Q: What does HSE06 ΔSCF on r2SCAN geometries give for an O atom (of a hydroxyl; neighbours Zn at 2.02 Å (which has 4 O), In at 2.23 Å (6 O), In at 2.50 Å (6 O); H at 0.993 Å; 0.99 Å from the defect) at interstitial H (charge +1; as a hydroxyl; nearest metals Zn at 2.1 Å, Zn at 2.4 Å, In at 2.6 Å, In at 2.7 Å and Zn at 2.7 Å) in a-InZnO (In:Zn = 1:3) (remark: a learned potential made the glass; includes a lasting rearrangement of the glass; without the cell's charged background, about 0.2 eV higher per unit of positive charge)?
A: The O 1s binding energy relative to the average for oxygen in the defect-free film is 1.02 eV.

Task: estimate the LAK ΔSCF on r2SCAN geometries result for an O atom (neighbours Ga at 1.82 Å (which has 4 O), Zn at 1.90 Å (4 O), Zn at 2.05 Å (4 O); 2.6 Å from the defect) at interstitial H (charge -1; as H on metal; nearest metals In at 1.8 Å, In at 1.9 Å, Ga at 3.1 Å, Ga at 3.2 Å and Zn at 3.4 Å) in amorphous InGaZnO4 (remark: not checked against measurements; a learned potential made the glass; usually not the lowest form at this charge; includes a lasting rearrangement of the glass; without the cell's charged background, about 0.2 eV higher per unit of positive charge).
Answer: O 1s binding energy relative to the average for oxygen in the defect-free film -0.13 eV

Q: What does HSE06 ΔSCF on r2SCAN geometries give for the O–O complex (O_C–O_C) in 4H-silicon carbide (space group P63mc) (4H polytype, charge +2, on the C site with 4 Si at 1.88 to 1.90 Å, atom: O with 3 Si at 1.80 to 1.83 Å, part of the defect) (remark: such values missed their lab check)?
A: The O 1s core-level shift with respect to O_C in the +2 charge state is -0.60 eV.

Q: What does PBEsol ΔSCF on r2SCAN+rVV10 geometries give for an O atom (in C9H21O3Ti; bonded to C and Ti; accepting an H bond from O; one of 3 alike) of the adsorbed product of the step O-H* + Ti(OiPr)4 → O-Ti(OiPr)3* + iPrOH on hydroxylated α-Al2O3(0001), with 15.3 bridging OH per nm² (coverage 0.73 per nm²) (remark: not checked against measurements; the product may have lower forms)?
A: The core-level O 1s binding-energy shift (relative to O bonded to C and Ti in gaseous Ti(OiPr)4) is -1.64 eV.